First-principles data

r²SCAN gives tetragonal AgPd2Cr (space group P4/mmm, tetragonal) a density of states within about 0.2 eV of the Fermi level of 0.654 states/eV per atom, a mean Fermi velocity of 4.180 10⁵ m/s, a spin polarisation near the Fermi level of 60.76 %, a shear modulus (Hill average) of 55.41 GPa, a Young's modulus (Hill average) of 146.9 GPa and an elastic constant C11 of 191.9 GPa.
HSE06 gives Sr2MgS3 (space group P-3m1) a lattice constant a of 4.071 Å, a lattice constant c of 9.984 Å, a density of 3.427 g/cm³ and a mean distance to the nearest neighbour of 2.844 Å.
PBEsol gives tetragonal MoCrNb2Ta8 (space group I4/mmm, tetragonal) a volume of 16.9 Å³ per atom.
SCAN+rVV10 gives rhombohedral SbNi2GaO6 (space group R3, rhombohedral) a volume of 10.2 Å³ per atom.
PBEsol gives CoPt2Cu2 (space group P-3m1) (-2.4% uniaxial strain along [0001]) a net moment of 0.42 μB per atom.
r2SCAN+rVV10 predicts that ZrSnSe2Te2 (space group P-3m1) has a volume of 29.1 Å³ per atom.
PBEsol predicts that monoclinic ordered Hg0.5Zn0.5Se (space group Cm, monoclinic) (+1.5% uniaxial strain parallel to [11-20]) (remark: doubtful: it relaxed to a cell whose proportions differ from the given one's by over 8%) has an energy relative to the unstrained cell of 0.841 meV/atom and a uniaxial stress, positive in tension of 0.752 GPa.
vdW-DF-cx gives rhombohedral CdBa2B2O6 (space group R-3m, rhombohedral) (remark: without LO-TO splitting) a top optical phonon of 1189 cm⁻¹.
LDA gives hexagonal SnIn2P (space group P63/mmc, hexagonal) (remark: doubtful: it includes the strain energy of another functional's geometry) an energy of formation of -0.01 eV per atom.
optB86b-vdW+U+SOC gives Gd2NiZn3 (space group Pmm2) a computed band gap of 0.00 eV.
r2SCAN+D3(BJ) gives triclinic C28H14I2N4 (space group P-1, triclinic) a volume of 11.1 Å³ per atom.
PBEsol gives monoclinic CuFeSr2O4 (space group C2/m, monoclinic) (at 4.5 GPa) a volume of 13.8 Å³ per atom.
LDA predicts that monoclinic C8H6S2 (space group P21/c, monoclinic) (+1.5% uniaxial strain parallel to [001]) has a computed smallest direct gap of 2.764 eV.
HSE06+D3(BJ) gives monoclinic HfH2S2 (space group C2/m, monoclinic) a computed band gap of 2.10 eV.
r²SCAN predicts that trigonal Co7Cu5 (space group P3m1, trigonal) (at the lattice parameters of Ru5Co7) has a net moment of 1.06 μB per atom.
LDA predicts that Sc2MnNi3 (space group Cmmm) (+0.8% uniaxial strain along [001]) has a density of states within about 0.2 eV of the Fermi level of 0.743 states/eV per atom, a spin polarisation near the Fermi level of -26.45 % and a largest spin moment on one atom of 3.236 μB.